First-principles data

Compound & System & Functional & Remark & Result \\
\hline
dehydrated a-SiO2 (strained, exposed Si sites, 1.4 free OH nm⁻²) & C atom (in C5H9O2; bonded to 3 H and C; one of 3 alike) of reacted tBuCOOH (split into C5H9O2 (on Si) and H (on O)), adsorption density 0.69 nm⁻² & r²SCAN+rVV10 & one small patch, and a learned potential made the glass; the surface is metastable, as it has a lower form; other products may be lower & bond distance R(C–H) 1.09 Å; carbon–carbon bond length 1.53 Å; z coordinate relative to the highest non-hydrogen atom of the slab without adsorbate 2.4 Å \\
regular Si-O bond near the boundary between an amorphous SiO2 layer and its amorphous InGaZnO4 underlayer (model 2) & 2.1 Å into the amorphous SiO2 from interface 1, total charge 0, reaction: Si-O + HF → Si-F + H-O & r²SCAN+rVV10 + transition-state theory with a kT/h prefactor & one path at one site in one model; may include a change elsewhere in the stack; not checked against measurements & base-10 logarithm of the zero-point-corrected forward rate in s⁻¹ at 125 °C -11.2; base-10 logarithm of the zero-point-corrected forward rate in s⁻¹ at 400 °C -1.1; base-10 logarithm of the reverse rate constant (s⁻¹) including zero-point energy at 125 °C 3.7; base-10 logarithm of the reverse rate constant (s⁻¹) including zero-point energy at 400 °C 7.7 \\
a-InGaZnO (In:Ga:Zn = 3:1:1) with one O atom replaced by Cl & site: O, original coordination: 2 Ga (1.85, 1.95 Å) + 1 In (2.16 Å), Fermi level: CBM, reference states: ½Cl2 and ½O2 & DD-PBE0 & a learned potential made the glass; not checked against measurements; one site in one model & E_form, charge state +1 1.04 eV; E_form, charge state -1 3.60 eV \\
C2H4 on Al/Ni-terminated NiAl(110) with 4.3 preadsorbed CN per nm² & in-plane cell area 0.94 nm² & rev-vdW-DF2 & the search may have missed a lower arrangement of the layer & Bader net charge Q_ads -0.17 e; change in work function due to adsorption -0.11 eV; highest harmonic wavenumber of the adsorbate 3114 cm⁻¹ \\